Formula & Symmetry & Functional & Remark & Result \\
\hline
orthorhombic LaScO3 & Imma & HSE06 & without LO-TO splitting & highest phonon wavenumber at q = 0 (without LO–TO splitting) 699 cm-1 \\
hexagonal Ti2CuAg3 & P-6m2 & vdW-DF-cx & - & V/N 15.7 Å³/atom \\